Computed values

compound	system	method	remark	shortest Al-Al distance within the cluster [Å]	shortest distance to a surface N atom [Å]	net Bader charge on the cluster [e]	adhesion energy against the free cluster frozen in this shape (positive if bound) [eV]
a 6-atom Al cluster on θ-TaN(0001), with a full layer of NH in the places of the next N	lowest flat-lying form	PBEsol	the flat form may be barely stable, or a saddle; an idealized termination	2.96	1.98	6.10	7.51